DFT results

Task: estimate the r2SCAN with spin–orbit coupling result for electrons in TlHoS2 [R-3m].
Answer: thermoelectric power at 900 K and a carrier density of 1e+18 cm⁻³ -743 μV K⁻¹, thermoelectric power at 900 K and a carrier density of 1e+19 cm⁻³ -545 μV K⁻¹, thermoelectric power at 900 K and a carrier density of 1e+20 cm⁻³ -348 μV K⁻¹ and thermoelectric power at 900 K and a carrier density of 1e+21 cm⁻³ -163 μV K⁻¹

Task: estimate the r2SCAN result for Ti2CN [P4/mmm, #123] (at 300 K) (remark: metallic, and in good metals electrons carry most of the heat; the lattice part leaves out scattering by electrons, so may be too high).
Answer: electronic thermal conductivity κe at room temperature estimated using the Wiedemann-Franz law 48 W m⁻¹ K⁻¹, phononic part of the thermal conductivity 36 W m⁻¹ K⁻¹, lattice thermal conductivity κl in the absence of isotopic disorder 39 W m⁻¹ K⁻¹, lattice thermal conductivity of a polycrystal with 100 nm grains 21 W m⁻¹ K⁻¹, phonon thermal diffusivity Dph 12 mm²/s, isochoric volumetric heat capacity 2.99 MJ/(m³ K) and heat-capacity-weighted relative anharmonic linewidth (% of phonon frequency) 0.77